Computed values

1. substitutional Ni atom in the top layer of Mo(110): rev-vdW-DF2 height h of Ni above the top atoms of the bare surface -0.18 Å, Ni offset from the lattice site 0.18 Å, distance from the nickel atom to its nearest molybdenum neighbor 2.55 Å, Bader net atomic charge Q(Ni) -0.49 e, maximum host-atom displacement 0.05 Å
2. gaseous fluorodimethylaluminium (AlMe2F), F atom (bonded to Al), isolated molecule: PBEsol ΔSCF on r²SCAN+rVV10 geometries (remark: its lab check passed, but lacked some of these elements) F 1s core ionization energy (vacuum-level reference, calibrated using one measured peak) 691.36 eV, F 1s core-level shift (CLS) from the line of F bound to H in gas-phase HF -2.95 eV
3. fcc Ir symmetric tilt Σ5 (310)/[001] GB with B solute, areal solute density 1/0.94 nm⁻²: r2SCAN meta-GGA (remark: only its sign was checked against measurements) effect of solute on work of separation, per solute atom, Rice-Wang (positive = cohesion-enhancing, negative = embrittling), ground-state solute site on either fracture surface -0.59 eV, change in ideal work of separation per area, solute in its most stable free-surface site on either side -0.10 J/m²
4. Ge (Fd-3m) substitutionally doped with 1.4×10²¹ cm⁻³ N (3.12 at.%), periodic dopants in charge state q = 0, undoped lattice parameters from r2SCAN, w/o SOC, CB edge taken as Ec(L): TASK on r²SCAN geometries (remark: not checked against measurements) VBM shift upon doping, with host-core alignment -0.159 eV, Bloch spectral weight of the VB edge 86 %, N contribution to the valence band maximum 3.5 %